Calculated properties

We ran HSE06 on r²SCAN geometries on an O atom (bonded to 2 In and 1 Ga at 1.84 to 2.11 Å) in a-InGaZnO4 obtained at a quenching rate of 270 K ps⁻¹ (melt-quench model no. 7, without defects) (remark: such values missed their lab check; a learned potential made the glass) and found that its quadrupole coupling C_Q of ¹⁷O is 6.29 MHz.
We ran HSE06 on r²SCAN geometries on an O atom (bonded to 2 In and 1 Ga at 1.85 to 2.15 Å) in amorphous In-Ga-Zn oxide (In:Ga:Zn = 1:1:2) (defect-free, quenched sample 2) (remark: such values missed their lab check; a learned potential made the glass) and found that its quadrupole coupling C_Q of ¹⁷O is 4.62 MHz.
We ran LAK on r²SCAN geometries on an O atom (bonded to 1 In, 1 Ga and 1 Zn; 3.02 Å from the defect) at an O vacancy holding one H (charge +1; as H on metal; the missing O was bonded to 1 In, 1 Ga and 1 Zn; nearest metals Ga at 1.7 Å, Zn at 2.1 Å, In at 2.1 Å, In at 3.6 Å and In at 3.8 Å) in amorphous mixed oxide of indium, gallium and zinc in the atomic proportions 2:1:1 (remark: such values missed their lab check; a learned potential made the glass) and found that its quadrupole coupling C_Q of ¹⁷O is 5.57 MHz.
We ran LAK on r²SCAN geometries on an O atom (bonded to 1 Ga and 3 Zn; 3.13 Å from the defect) at interstitial H (charge +1; as a hydroxyl; nearest metals Ga at 2.4 Å, Ga at 2.5 Å, Ga at 2.5 Å, Zn at 2.6 Å and Zn at 2.7 Å) in amorphous GaZnO_x (Ga/Zn = 1/1) (remark: such values missed their lab check; a learned potential made the glass) and found that its quadrupole coupling C_Q of ¹⁷O is -2.40 MHz.
When an O atom (bonded to 4 In at 2.09 to 2.52 Å) in am-In2O3 (melt-quench model no. 1, without defects) is calculated with LAK on r²SCAN geometries (remark: such values missed their lab check; a learned potential made the glass), the quadrupole coupling C_Q of ¹⁷O is 2.11 MHz.
When an O atom (bonded to 4 Ga at 1.93 to 2.16 Å) in amorphous mixed oxide of indium, gallium and zinc in the atomic proportions 1:4:1 (melt-quench model no. 2, without defects) is calculated with DFT (r2SCAN) (remark: such values missed their lab check; a learned potential made the glass), the quadrupole coupling C_Q of ¹⁷O is -2.89 MHz and the field-gradient asymmetry η is 0.18.
We ran DFT (r2SCAN) on an O atom (bonded to 3 In at 2.03 to 2.07 Å) in amorphous InGaO_x (In/Ga = 3/1) (melt-quench model no. 3, without defects) (remark: such values missed their lab check; a learned potential made the glass) and found that its quadrupole coupling C_Q of ¹⁷O is 5.74 MHz and its field-gradient asymmetry η is 0.22.
We ran HSE06 on r²SCAN geometries on an O atom (bonded to 3 In and 1 Zn; 2.80 Å from the defect) at an O vacancy holding one H (charge +1; as H on metal; the missing O was bonded to 2 In and 1 Zn; nearest metals Zn at 1.8 Å, In at 2.0 Å, In at 2.3 Å, In at 3.3 Å and Zn at 3.5 Å) in amorphous mixed oxide of indium, gallium and zinc in the atomic proportions 2:1:3 (remark: such values missed their lab check; a learned potential made the glass) and found that its quadrupole coupling C_Q of ¹⁷O is 1.92 MHz.
When an O atom (bonded to 4 In at 2.15 to 2.23 Å) in amorphous InGaO_x (In/Ga = 1/1) (melt-quench model no. 3, without defects) is calculated with HSE06 on r²SCAN geometries (remark: such values missed their lab check; a learned potential made the glass), the quadrupole coupling C_Q of ¹⁷O is -2.46 MHz.
We ran LAK on r²SCAN geometries on an O atom (bonded to 2 In and 2 Zn; 2.69 Å from the defect) at an O vacancy holding one H (charge +1; as H on metal; the missing O was bonded to 2 In and 1 Zn; nearest metals In at 1.8 Å, Zn at 1.9 Å, In at 2.1 Å, In at 3.3 Å and Zn at 3.4 Å) in amorphous mixed oxide of indium, gallium and zinc in the atomic proportions 3:1:1 (remark: such values missed their lab check; a learned potential made the glass; includes a lasting rearrangement of the glass) and found that its quadrupole coupling C_Q of ¹⁷O is -2.14 MHz.
We ran r²SCAN with semicore states on an O atom (bonded to 1 In, 1 Ga and 2 Zn at 1.84 to 2.34 Å) in amorphous In-Ga-Zn oxide (In:Ga:Zn = 1:3:6) (defect-free, quenched sample 1) (remark: such values missed their lab check; a learned potential made the glass) and found that its quadrupole coupling C_Q of ¹⁷O is -3.42 MHz.
We ran HSE06 on r²SCAN geometries on an O atom (bonded to 2 In and 1 Ga at 1.84 to 2.11 Å) in amorphous mixed oxide of indium, gallium and zinc in the atomic proportions 5:1:3 (melt-quench model no. 4, without defects) (remark: such values missed their lab check; a learned potential made the glass) and found that its quadrupole coupling C_Q of ¹⁷O is 4.81 MHz.
When an O atom (bonded to 3 In at 2.04 to 2.07 Å) in amorphous mixed oxide of indium, gallium and zinc in the atomic proportions 2:2:1 (melt-quench model no. 6, without defects) is calculated with HSE06 on r²SCAN geometries (remark: such values missed their lab check; a learned potential made the glass), the quadrupole coupling C_Q of ¹⁷O is 4.89 MHz.
We ran LAK on r²SCAN geometries on an O atom (bonded to 4 Ga; to 3 Ga without the defect; 2.97 Å from the defect) at interstitial H (charge -1; as a hydroxyl; nearest metals Ga at 2.6 Å, Ga at 2.6 Å, Ga at 2.8 Å, Ga at 2.9 Å and Ga at 3.1 Å) in am-Ga2O3 (remark: such values missed their lab check; a learned potential made the glass; metals trap two of the electrons, and in HSE06 such forms are almost never as stable as charge +1; includes a lasting rearrangement of the glass) and found that its quadrupole coupling C_Q of ¹⁷O is 2.66 MHz.
We ran HSE06 on r²SCAN geometries on an O atom (bonded to 3 In and 1 Ga; 2.77 Å from the defect) at interstitial H (charge -1; as H on metal; nearest metals Zn at 1.6 Å, In at 2.1 Å, In at 2.9 Å, In at 3.0 Å and In at 3.1 Å) in amorphous mixed oxide of indium, gallium and zinc in the atomic proportions 4:2:3 (remark: such values missed their lab check; a learned potential made the glass; usually not the lowest form at this charge) and found that its quadrupole coupling C_Q of ¹⁷O is 2.03 MHz.
We ran LAK on r²SCAN geometries on an O atom (bonded to 3 In at 2.08 to 2.17 Å) in amorphous In-Ga-Zn oxide (In:Ga:Zn = 10:1:1) (defect-free, quenched sample 3) (remark: such values missed their lab check; a learned potential made the glass) and found that its quadrupole coupling C_Q of ¹⁷O is 2.91 MHz.
When an O atom (of a hydroxyl; neighbours In at 2.11 Å (which has 5 O), In at 2.15 Å (5 O); H at 0.990 Å; 0.99 Å from the defect) at interstitial H (charge +1; as a hydroxyl; nearest metals In at 2.6 Å, In at 2.6 Å, In at 2.7 Å, In at 3.2 Å and In at 3.5 Å) in amorphous mixed oxide of indium, gallium and zinc in the atomic proportions 4:1:1 is calculated with HSE06 on r²SCAN geometries (remark: such values missed their lab check; a learned potential made the glass; the structure isn't a minimum in HSE06), the quadrupole coupling C_Q of ¹⁷O is -5.00 MHz and the field-gradient asymmetry η is 0.85.
We ran LAK on r²SCAN geometries on an O atom (bonded to 3 Ga; 2.55 Å from the defect) at an O vacancy holding one H (charge -1; as H on metal; the missing O was bonded to 3 Ga; nearest metals Ga at 1.6 Å, Ga at 1.8 Å, Ga at 2.1 Å, Ga at 3.4 Å and Ga at 3.4 Å) in amorphous Ga-Zn oxide (Ga:Zn = 5:1) (remark: such values missed their lab check; a learned potential made the glass; metals trap two of the electrons, and in HSE06 such forms are almost never as stable as charge +1) and found that its quadrupole coupling C_Q of ¹⁷O is 5.78 MHz.
We ran DFT (r2SCAN) on an O atom (bonded to 4 In; to 3 In without the defect; 3.99 Å from the defect) at interstitial H (charge -1; as H on metal; nearest metals In at 1.8 Å, In at 2.1 Å, Ga at 2.9 Å, In at 3.0 Å and Ga at 3.4 Å) in amorphous In-Ga-Zn oxide (In:Ga:Zn = 2:3:1) (remark: such values missed their lab check; a learned potential made the glass; usually not the lowest form at this charge; the sign means little, as η is near 1) and found that its quadrupole coupling C_Q of ¹⁷O is -2.78 MHz and its field-gradient asymmetry η is 0.97.